{"compound": "In3Au2Pd", "space_group": "R3m, rhombohedral", "system": "P = 8 GPa", "method": "SCAN", "density of states within about 0.2 eV of the Fermi energy [states/eV per atom]": 0.349}